DFT results

According to harmonic transition-state theory on rev-vdW-DF2, the bond scission of adsorbed CH3NCH that gives CH3N* and CH* on Si-terminated C54-type TiSi2(111) (remark: this method missed its lab check on barriers; the surface itself rearranges) has a log₁₀ of the forward rate constant k_f (s⁻¹) at 200 °C of 4.9, a log₁₀ of the forward rate constant k_f (s⁻¹) at 300 °C of 6.5, a log₁₀ of the forward rate constant k_f (s⁻¹) at 400 °C of 7.6 and a base-10 logarithm of the per-site reverse rate constant in s⁻¹ at 300 °C and unit coverages of 2.1.
According to r²SCAN with semicore states, an O atom (bonded to 3 Ga at 1.84 to 1.95 Å) in underdense amorphous InGaZnO4 of density 5.53 g/cm³ (melt-quench model no. 1, without defects) (remark: such values missed their lab check; a learned potential made the glass) has a nuclear quadrupole coupling constant C_Q of ¹⁷O of 6.12 MHz.
According to DD-RSH-CAM, the Cu interstitial (Cu_i) in ferroelectric orthorhombic hafnium dioxide (remark: a lower state may be missing; the carriers may be the host's own; a charge may not be stable; a further charge may be stable; this method missed its lab check) has a max. stable charge state q of 3 e.
At the hybrid DFT (HSE06) level, substitutional Ag on the Si site (AgSi) in alpha-quartz silicon dioxide [#154] (charge 0, spin 1/2, about C2 symmetry, nucleus: O with 2 Si at 1.61 Å, 2.57 Å from the atom with the most spin, mean of 2 alike) (remark: HSE06, which gave the structure, may spread the hole too far) shows a ¹⁷O principal hyperfine coupling constant (smallest in magnitude) of -6.16 MHz, a ¹⁷O HFC principal value A_ii (second largest in magnitude) of -6.31 MHz, a principal component of A(¹⁷O) with the largest absolute value of -16.9 MHz and a core-polarization contribution to the ¹⁷O isotropic hyperfine coupling constant of 2.64 MHz.
At the DFT (PBEsol) level, Mo self-diffusion in bulk bcc Mo (remark: the same calculation in r2SCAN missed its lab check) shows a vacancy formation energy of Mo of 2.98 eV and an E_f(Mo_i) of 7.82 eV.
According to transition-state theory on r²SCAN+rVV10, HfCl4 adsorbed on a full inhibitor layer of butylphosphonic acid (bound by BuPO3H2 → PC4H10O3* + ½ H2; 5.7 per nm²) on pristine Ru(0001) (lateral cell area: 1.57 nm²) (remark: not checked against measurements; the reference layer relaxed to a lower form; with estimated vibrations) has an Arrhenius parameter E_a of molecular desorption at 250 °C of 0.43 eV, a lg(A/s⁻¹) for desorption of the undissociated molecule, T = 250 °C of 16.5, a log10(k_des/s⁻¹) for molecular desorption at 150 °C of 11.4, a log10(k_des/s⁻¹) for molecular desorption at 250 °C of 12.4 and a log10(k_des/s⁻¹) for molecular desorption at 350 °C of 13.0.
According to transition-state theory on HSE06-D3(BJ)//r²SCAN+rVV10, the reaction [C5H13O2Si]* + HfCl4 → Cl* + [C5H13O2Si]HfCl3* at a full inhibitor layer of trimethoxy(propyl)silane (bound by Si(nPr)(OMe)3 + H* → SiC5H13O2* + CH4O; 2.3 per nm²), less one molecule per cell, on hydroxylated ZrO2(-111) in the monoclinic phase, with 4.5 bridging OH/nm² (1.33 nm² periodic slab, gas held at 10 Pa) (remark: not checked against measurements; with estimated vibrations) has a log10 of the rate constant from the adsorbed state in s⁻¹ at 250 °C of -20.4.
At the transition-state theory on HSE06-D3(BJ)//r²SCAN+rVV10 with a ωB97M-V cluster correction level, the etch step (*Si)(*SiH)SiF2 + HF(g) → (*Si)SiF3 + *SiH2 (HF breaking the Si-Si chain bond; once the site has reacted with 1 HF) on Si(110), with one H on each top Si atom (1.25 nm² cell) (remark: r2SCAN+rVV10 missed its lab check on barriers) shows a log base 10 of the number of barrier crossings per second per open site from the gas at 25 °C and 1 Torr of -17.0, a log base 10 of the number of barrier crossings per second per open site from the gas at 250 °C and 1 Torr of -8.6, a log base 10 of the number of barrier crossings per second per open site from the gas at 600 °C and 1 Torr of -4.1, a log10 of the rate constant in s⁻¹ for passage from the adsorbed state through the TS at 25 °C of -11.5 and a log10 of the rate constant in s⁻¹ for passage from the adsorbed state through the TS at 250 °C of -1.7.
At the ωB97X-D3(BJ) level, the gas-phase abstraction TaH3Cp2 + H → TaH2Cp2 + H2 shows a Hirshfeld stockholder charge on the first product's tantalum atom of 0.26 e, a second-product H–H separation for the newly formed bond of 0.76 Å and a Mayer BO (new H-H bond, product 2) of 1.00.
According to r²SCAN ΔSCF on r²SCAN+rVV10 geometries, an N atom (bonded to 2 C and Hf, and to Si of the surface; one of 3 alike) of intact adsorbed Hf(NMe2)4 on clean (0001) surface of β-Si3N4 (adsorbed at a surface density of 0.67 × 10¹⁴ per cm²) (remark: not checked against measurements; the surface is metastable, as it has a lower form; partly dissociated, with a bond stretched by over 18%) has a N 1s core-level shift with respect to N bound to 2 C and Hf in gas-phase Hf(NMe2)4 of 1.69 eV, a nitrogen 1s chemical shift (initial-state part, relative to nitrogen bonded to 2 C and Hf in TDMAH vapour) of 2.72 eV and a final-state contribution to the N 1s binding energy shift relative to N bonded to 2 C and Hf in gas-phase Hf(NMe2)4 of -1.03 eV.
At the DFT (r2SCAN) level, Ti substituting for Al at the Σ5 (310)[001] symmetric tilt grain boundary in L1_2-Al3Sc (one segregated atom for every 1.06 nm² of boundary) (remark: not checked against measurements) shows a ΔW_sep per solute atom (Rice-Wang), solute at the most stable site of either fracture surface, negative for embrittlement of 0.68 eV, a ΔW_sep per unit area with the solute on its preferred fracture surface, at the most stable site of 0.10 J/m² and a segregation energy at the free surface for the solute in its preferred site on either fracture surface, zero at a substitutional site in bulk Al3Sc (negative = segregates) of -0.61 eV.